First-principles data

PBEsol ΔSCF on r²SCAN geometries run on 4H-silicon carbide, B_{C}–P_{Si} complex, 4H polytype, charge 0, on the C site with 4 Si at 1.89 Å and the Si site with 4 C at 1.88 to 1.89 Å, atom: C with 1 P at 1.84 Å and 3 Si at 1.91 to 1.92 Å, 1.8 Å from the defect (remark: such values missed their lab check) finished: core-level C 1s binding-energy shift (relative to the same site in the perfect crystal) = 0.56 eV, core-level C 1s binding-energy shift (relative to the mean over C's sites in the perfect crystal) = 0.54 eV
r²SCAN + T-matrix and Boltzmann transport run on monoclinic zirconia, N_{O}, three-coordinate oxygen site, charge state -1, defect density 1 × 10^20 cm^-3, without electron-phonon scattering (remark: this method missed its lab check on dopants that give free carriers; the host's anharmonic force constants fit less well than usual) finished: mean phonon-defect scattering rate from the mass change alone (1.5 THz) = 0.00030 ns⁻¹, mean phonon-defect scattering rate from the mass change alone (2 THz) = 0.0010 ns⁻¹, mean phonon-defect scattering rate from the mass change alone (3 THz) = 0.0086 ns⁻¹, mean phonon-defect scattering rate from the mass change alone (4 THz) = 0.11 ns⁻¹, mean phonon-defect scattering rate from the mass change alone (6 THz) = 0.56 ns⁻¹, mean phonon-defect scattering rate from the mass change alone (8 THz) = 3.1 ns⁻¹
LDA on r²SCAN geometries run on Cu3Au (#221), γ-line for a rigid shift of 1/2[1-10] on the (111) plane, glide-plane interlayer distance 2.22 Å, stretched 3% perpendicular to the slip plane, enthalpy at that constant normal stress (remark: not checked against measurements) finished: unstable stacking fault energy (also relaxed sideways) = 264 mJ/m²
r2SCAN run on niobium arsenide (NbAs) (#109), slip along [100] on the (010) plane, interplanar spacing 1.73 Å at the slip plane (remark: not checked against measurements) finished: unstable stacking fault energy (also relaxed sideways) = 2040 mJ/m², fraction of the slip at the energy's maximum (also relaxed sideways) = 0.42
HSE06 run on amorphous Al2O3 on an amorphous InGaZn4O7 substrate, O atom (bonded to 1 Al at 1.88 Å, 1 Ga at 1.90 Å and 2 Zn at 2.01 to 2.06 Å; 0.2 Å into the amorphous Al2O3 from the interface) in a stack (remark: one small model of the interface) finished: intrinsic-atomic-orbital (IAO) charge of O (ground state) = -1.01 e
transition-state theory on r²SCAN+rVV10 run on amorphous HfO2 with 6.7 OH/nm², reaction AcOH → OAc* + H* (by O-H scission; AcOH = acetic acid), A = 1.19 nm², P = 10 Pa (remark: this method missed its lab check on sticking probabilities; no saddle was found; one patch of a glass that a learned potential made; other bonds change too; the product can fall back, so it assumes a further step that takes 1 s) finished: log10 of the net rate per site in s⁻¹, ignoring competing reactions (150 °C) = 4.3, log10 of the net rate per site in s⁻¹, ignoring competing reactions (250 °C) = 1.2, log10 of the net rate per site in s⁻¹, ignoring competing reactions (350 °C) = -1.1, log10 of the net rate per site in s⁻¹, ignoring competing reactions (450 °C) = -2.8
r2SCAN run on amorphous In-Zn mixed oxide with a molar In-to-Zn ratio of 2:1, Zn atom (neighbours O at 1.81, 1.86 and 1.98 Å; nearest metal Zn at 2.86 Å; 2.28 Å from the defect) at an O vacancy (charge +2; the missing O was bonded to 1 In and 3 Zn; nearest metals Zn at 2.0 Å, Zn at 2.0 Å, Zn at 2.3 Å, In at 2.7 Å and In at 3.3 Å) (remark: not checked against measurements; a learned potential made the glass; without the cell's charged background, about 0.2 eV higher per unit of positive charge; with the core hole its sign may differ) finished: initial-state Zn 1s binding-energy shift (relative to its element's mean in the defect-free film) = 1.10 eV, initial-state Zn 1s binding-energy shift (relative to the same atom without the defect) = 1.19 eV
r²SCAN+rVV10 run on a rearranged form of amorphous SiO2 with free OH, after adsorbing 4.1 HF per nm², 1.45 nm² cell (remark: a rebuilt layer, which a real surface needn't reach; from a provisional projection; one patch of a glass that a learned potential made) finished: mean ICOHP of the intact back bonds to O before the modification (surface Si bonded to 1 F of the added atoms) = -8.65 eV, mean ICOHP of the intact back bonds to O after the modification (surface Si bonded to 1 F of the added atoms) = -9.11 eV
r2SCAN run on amorphous Ga-Zn mixed oxide with a molar Ga-to-Zn ratio of 2:1, O atom (bonded to 1 Ga and 3 Zn at 1.97 to 2.26 Å), sample 2, generated by quenching, no defect introduced (remark: such values missed their lab check; a learned potential made the glass) finished: quadrupole coupling C_Q of ¹⁷O = 2.87 MHz, field-gradient asymmetry η = 0.82
RPBE//r²SCAN+rVV10 run on H-terminated Si(100)-(2×1) (one H per dimer atom), etch step (*Si)2(*SiH)Si(OH) + H2O(g) → (*Si)(*SiH)Si(OH)2 + *SiH (H2O breaking the Si-Si back bond), A_cell = 1.18 nm² (remark: not checked against measurements) finished: adsorption energy before reaction (negative if bound) = -0.14 eV, reaction energy (from the separated reactants to the product) = 0.20 eV, reaction energy (from the separated reactants to the product, at the best site found) = 0.16 eV
PBEsol run on wurtzite AlN with Sc on 25% of the cation sites, with the dopants filling adjacent basal planes in turn, stress-free, Al36Sc12N48 cell (remark: the same calculation in r2SCAN+rVV10 missed its lab check) finished: electromechanical coupling kt² = 7.6 %
r²SCAN+rVV10 run on undercoordinated O with one Hf neighbor near the interface of amorphous HfO2 on monolayer MoS2, 2.0 Å into the amorphous HfO2 from interface 1, Fermi level at the VBM of monolayer MoS2, against H2 molecules (remark: one site in one model; not checked against measurements) finished: formation energy from the H-passivated site (charge +1) = 2.45 eV, formation energy from the H-passivated site (charge 0) = 2.72 eV, formation energy from the H-passivated site (charge -1) = 3.30 eV
ωB97M-V//ωB97X-D3(BJ) run on gaseous TiF(OH), name: fluoro(hydroxo)titanium finished: ground-state spin multiplicity = 3
CCSD(T)//ωB97X-D3(BJ) run on dissociative ionization of gas-phase MoHF4 by electron impact to give MoF4⁺ + H + 2e⁻ (remark: not checked against measurements) finished: thermochemical threshold energy at 0 K = 11.34 eV
ωB97M-V/SMD//B3LYP-D4 run on splitting of the silicon–chlorine bond of SiH(SiH3)2–Cl (a cluster mimicking silicon etched with a halogen) by solvent water with assistance from HF, plus 3 explicit H2O, etchant conc. 1 M, proceeding associatively (remark: this method missed its lab check; the change with temperature is unreliable; rough, as its top isn't a saddle) finished: Gibbs energy barrier at 80 °C (largest rise from the reactants or any minimum reached first) = 44.4 kJ/mol, log10 of the Eyring rate per bond in s⁻¹ (80 °C, 1 mol/L of etchant) = 6.3
HSE06 on r²SCAN geometries run on non-crystalline InGaZnO4, O atom (bonded to 2 In and 1 Ga; to 3 In and 1 Ga without the defect; 3.08 Å from the defect) at an O vacancy (charge +2; the missing O was bonded to 3 In and 1 Zn; nearest metals In at 2.1 Å, Zn at 2.2 Å, In at 2.4 Å, In at 2.9 Å and Ga at 3.0 Å) (remark: such values missed their lab check; a learned potential made the glass) finished: quadrupole coupling C_Q of ¹⁷O = 4.19 MHz